{"formula": "the intermediate in the aqueous cleavage of the Si-N bond of Si(OH)2F-NHSiH3 (a cluster model of silicon nitride) by two HF", "case": "3 further explicit waters, etchant at 1 mol/L, its parts already together, associative path; at this point: adduct", "xc": "ωB97M-V/SMD//B3LYP-D4", "Wiberg bond order between the central Si and the leaving N": 0.41, "IAO charge on the central Si atom [e]": 1.96, "leaving-nitrogen IAO charge [e]": -0.94}